Calculated properties

We ran r2SCAN on r2SCAN+rVV10 geometries on a Mo atom (in ClMoO2; bonded to 2 O and Cl, and to Rh of the surface) of the adsorbed product of the step MoO2Cl2 → MoO2Cl* + Cl* on Rh(111) (clean surface) (adsorbed at a surface density of 1.01 × 10¹⁴ per cm²) (remark: the product may have lower forms) and found that its Bader charge on Mo in the ground state is 1.99 e, its atoms-in-molecules (AIM) charge on Mo with the core vacancy present and its charge counted is 1.54 e and its increase in the adsorbate's Bader electron population with the core hole (an overestimate of the charge transfer) is 1.16.
When S substituting for Al at the metastable form of the coincidence interface of Al3Sc(111) with N-terminated wurtzite AlN(000-1) (areal solute density 1/1.16 nm⁻², commensurate 4:13 surface cells, θ = 13.9°, ε(AlN) = 3.2%, 3.2%) is calculated with r2SCAN meta-GGA (remark: this method missed its lab check; an idealized interface, with no sites tried inside the AlN; the clean interface may be only metastable; the fracture surfaces are metastable; the conductor would break within itself first), the ΔW_sep per solute atom (Rice-Wang), solute on the Al₃Sc fracture surface, negative for embrittlement is -1.13 eV and the change in work of separation per unit area, solute on the Al₃Sc fracture surface is -0.16 J/m2.
We ran ωB97M-V//ωB97X-D3(BJ) on the gas-phase dissociation RuCpMe(CO) → RuCp(CO) + CH3 (remark: not checked against measurements) and found that its energy required to break the bond at T = 0 K is 2.49 eV.
We ran RPBE//rev-vdW-DF2 on the reaction Ru(acac)2(CO)2* → Ru(acac)2(CO)* + CO* on Ru(0001) precovered with 1.3 acac per nm² (1.59 nm² cell, acac: acetylacetonate) (remark: the reactant is unbound in this method, so this means little) and found that its activation energy (E_a) relative to the adsorbed reactant state is 0.30 eV.
We ran r2SCAN+rVV10 on ZrO₂ in the tetragonal P42/nmc structure with In replacing 6.25% of the cations, charge-balanced by vacancies on 1.56% of the O sites (coherent with the (111) plane of the polar phase at -2% biaxial strain, in its own most stable orientation, one SQS supercell (Zr₃₀In₂O₆₃)) (remark: not checked against measurements) and found that its min(a_pc, b_pc, c_pc) is 5.079 angstrom, its intermediate axis length of the pseudocubic unit cell is 5.084 angstrom and its longest pseudocubic lattice constant is 5.204 angstrom.
We ran RPBE on r2SCAN+rVV10 geometries on individual Ir atom on free-standing graphene with a pore-6 defect (six atoms of one ring removed) and 6 O substitutionals on the rim sites (remark: the same calculation in r2SCAN+rVV10 missed its lab check) and found that its E_TS − E_free atom for penetration through the sheet is 0.69 eV and its relative energy of the pass-through transition state (zero: adatom on pristine sheet) is 1.34 eV.
We ran r2SCAN meta-GGA on an In atom (bonded to 5 O; to 6 O without the defect; 2.07 Å from the defect) at an O vacancy (charge 0; the missing O was bonded to 1 In, 1 Ga and 1 Zn; nearest metals Zn at 1.5 Å, Ga at 1.7 Å, In at 2.1 Å, Ga at 2.9 Å and Zn at 3.5 Å) in amorphous In-Ga-Zn oxide (In:Ga:Zn = 2:1:1) (remark: not checked against measurements; a learned potential made the glass; with the core hole its sign may differ) and found that its initial-state In 1s core-level shift (CLS) from the mean In binding energy in the defect-free film is -0.19 eV and its change in the atom's initial-state In 1s binding energy on introducing the defect is 0.49 eV.
When thermal ALD of Ni2Si on Ni-terminated δ-Ni2Si(100) (axes b < a < c) from Ni(Me-amd)2, then Si2H6 (doses: 10 Pa for 2 s then 100 Pa for 10 s, with 5 s purges, Me-amd: N,N'-dimethylacetamidinate) is calculated with a mean-field microkinetic model on optB88-vdW//rev-vdW-DF2 (worse than guessing on published processes) (remark: this model missed its lab check; growth from the precursor alone may be false; the precursor already loosens a ligand as it lands; the model has no sink for the precursor's carbon, so any that stays limits growth; saturation is unsure, as dense layers rebuild the surface; unlimited, CVD-like growth from an endless supply of gas, off the film's composition, with solid C favoured), the net number of Ni atoms deposited per unit area per cycle at 100 °C is 500 atoms/nm², the net number of Si atoms deposited per unit area per cycle at 100 °C is 1000 atoms/nm², the net number of Ni atoms deposited per unit area per cycle at 200 °C is 76000 atoms/nm², the net number of Si atoms deposited per unit area per cycle at 200 °C is 150000 atoms/nm², the net number of Ni atoms deposited per unit area per cycle at 300 °C is 140000 atoms/nm² and the net number of Si atoms deposited per unit area per cycle at 300 °C is 290000 atoms/nm².